Calculated properties

We ran rev-vdW-DF2 on the band of the Hf-O stretch of O bonded to C and Hf (mixed with the skeletal bend at O bonded to C and Hf; rock of CH3 bonded to C; the higher in wavenumber of 2 such; one mode per cell) at the reacting site after the step O-H* + Hf(OEt)4 → O-Hf(OEt)3* + EtOH on SiO2(101) (α-cristobalite, 4.9 single silanols/nm²) (1.6 nm² per periodic cell) (remark: not checked against measurements; the product may have lower forms) and found that its integrated IR absorption intensity per cell, polarised along the surface normal is 0.2 km/mol.